First-principles data

r²SCAN run on bromine at the coincidence interface joining Cu(111) to bcc Ta(110), most stable site, 1 solute atom per 0.78 nm² of interface area, commensurate at 14:10 surface cells, rotation 10.2°, ε(Ta) = 3.1% and -2.7% (remark: an idealized interface, with no sites tried inside the Ta) finished: solute-to-nearest-Cu distance for the Br solute = 2.45 Å, solute-to-nearest-Ta distance for the Br solute = 2.51 Å, Bader charge of the Br solute = -0.66 e, V_Voronoi of the Br solute = 15.0 Å3